According to r2SCAN+D3(BJ), AgK₂O₄Sb (I4̄, No. 82) (remark: without LO-TO splitting) has a highest-frequency Γ mode without LO–TO splitting of 703 cm^-1. At the DFT-PBEsol level, TiVSi2 (Pmc21) shows a V/N of 14 Å3/atom. According to DFT (LDA), GaAl4P2N3 (C2) (remark: doubtful: it includes the strain energy of another functional's geometry) has an E_form of -1.0 eV per atom. At the DFT-PBEsol level, Zr2W3N5 (P-6m2) shows a V/N of 11 Å3/atom.